DFT results

elementary step CCC* → C2* + C* on TaSi2(10-12) with Si termination by optB88-vdW//rev-vdW-DF2 (remark: the same calculation in rev-vdW-DF2 missed its lab check; the surface itself rearranges) => activation barrier from the adsorbed reactant 1.87 eV
HfZrO4 (P21), Mg on Hf's site, an ordered alloy by DD-RSH-CAM (remark: the carriers may be the host's own; a charge may not be stable) => highest stable charge 2 e
Cl at the Σ11 (113)[1-10] symmetric tilt grain boundary in fcc Rh, Rh-site substitution, solute areal density 8.35 nm⁻² by r²SCAN => shortest Cl-Rh distance 2.32 Å, shortest Cl-Cl distance 2.69 Å, Bader charge of the Cl solute -0.41 e, expansion normal to the boundary, relative to the clean one 0.25 Å
gas-phase abstraction Ir(MeCp)(chd) + NH2 → Ir(cyclo[C(CH2)CHCHCHCH])(chd) + NH3, chd: 1,3-cyclohexadiene by PW6B95-D3(BJ)//ωB97X-D3(BJ) (remark: the same calculation in ωB97M-V missed its lab check on transition metals' reaction enthalpies) => reaction enthalpy at 298 K -66.0 kJ/mol